First-principles data

- WMoSeTe2S (P3m1): PET-OMat-S (machine-learned potential) (remark: doubtful: it includes the strain energy of another functional's geometry) WMoSeTe$_3$–WMoSeS$_3$ mixing energy (P3m1 endmembers as reference) 38.82 meV atom⁻¹
- MoWSeTeS$_2$ (P3m1): rev-vdW-DF2 WMoSeTe$_3$–WMoSeS$_3$ mixing energy (P3m1 endmembers as reference) 16.42 meV atom⁻¹